BaSrO4 (Cmmm) by r2SCAN+D4 -> static dielectric constant 17.7
Zr3C (Immm) by DFT (PBEsol) (remark: without LO-TO splitting) -> highest phonon wavenumber at q = 0 (without LO–TO splitting) 584 cm^-1
Ca₂Pd₃Au (No. 166) by MACE-MPA-0 (machine-learned potential) -> E_form -0.74 eV per atom
Be₂CdZnTe₄ (No. 156) by HSE06 hybrid DFT -> theoretical smallest direct gap 2.284 eV